| Compound | Space group | Method | Magnetic moment per atom [μB/atom] |
|---|---|---|---|
| YCr2Si2C | P4/mmm, #123 | DFT (r2SCAN) | 0.00 |
| Co3Ni4 | I4/mmm | DFT (r2SCAN) | 1.19 |
| Yb6NpO12 | R-3, #148 | DFT (r2SCAN) | 0.37 |
| Fe5Al | Cmmm, #65 | DFT (r2SCAN) | 2.11 |
| Hf3V8Sn | P3m1 | DFT (r2SCAN) | 0.00 |
| Sc2WMn5B2 | P4/mbm | DFT (r2SCAN) | 0.98 |
| AgCu2F6 | P21/c, #14 | DFT (r2SCAN) | 0.00 |
| Al2CrS4 | Fd-3m, #227 | DFT (r2SCAN) | 0.57 |